Calculations on a Zn atom (neighbours O at 1.88, 1.99, 2.03 and 2.08 Å; nearest metal Zn at 2.94 Å; 3.68 Å from the defect) at an O vacancy (charge +2; the missing O was bonded to 4 In; nearest metals In at 2.2 Å, In at 2.5 Å, In at 2.6 Å, In at 2.6 Å and Zn at 2.9 Å) in amorphous In-Zn oxide (In:Zn = 1:3) with r2SCAN meta-GGA (remark: not checked against measurements; a learned potential made the glass; without the cell's charged background, about 0.2 eV higher per unit of positive charge; with the core hole its sign may differ) yield an initial-state Zn 1s core-level binding energy shift relative to the Zn average in the defect-free film of 0.17 eV and an initial-state chemical shift of the Zn 1s XPS binding energy from the same atom's defect-free value of 0.48 eV. Calculations on a surface Mo atom (bonded to 10 Mo, and to C of the adsorbate; level with the adsorbate-free surface's top heavy atom; one of 2 alike) beside the adsorbed product of the step Et* → CH2=CH2* + H* (earlier: Et is adsorbed alone) on pristine Mo(110) (0.89 nm⁻² coverage) with r2SCAN ΔSCF on r2SCAN+rVV10 geometries (remark: the product may have lower forms) yield a Mo 3d5/2 BE (vs. E$_F$, one-point calibration to experiment) of 227.79 eV, a XPS chemical shift of Mo 3d5/2 from the substrate component of -0.11 eV, a Mo 3d5/2 CLS in the initial-state approximation, relative to the substrate peak of 0.01 eV and a Mo 3d5/2 core-level shift from the substrate line (final-state part only) of -0.12 eV. With optB88-vdW//rev-vdW-DF2, we obtain for C2 adsorbed on Ru(0001) with a precoverage of 3.9 CN nm⁻² (1.02 nm² surface supercell) (remark: the same calculation in rev-vdW-DF2 missed its lab check on clean surfaces) an E$_{form}$ using CH$_4$ gas and H$_2$ gas as references of 3.69 eV and a change in adsorption energy relative to the clean surface (positive = weaker binding) of 0.65 eV. With rev-vdW-DF2//r2SCAN+rVV10, we obtain for the reaction H* + H* → H2(g) (recombinative desorption) at two bonded surface atoms (Ga-H and N-H) on otherwise clean GaN(10$\bar{1}$0) surface (surface cell area 1.32 nm²) (remark: not checked against measurements) a reaction energy to the separated products of 1.75 eV, a reaction energy ΔE before by-product desorption, products adsorbed of 1.64 eV and an energy needed to release the adsorbed product into the gas phase of 0.11 eV.